BaCuSb3 (Cmcm)
functional: r2SCAN+rVV10
optical dielectric constant (real part, 633 nm): -2.5
imaginary part of the relative permittivity at 633 nm: 16

Y2Pd4Ga5 (Fmmm)
functional: r2SCAN meta-GGA
optical dielectric constant (real part, 633 nm): -4.4
imaginary part of the relative permittivity at 633 nm: 18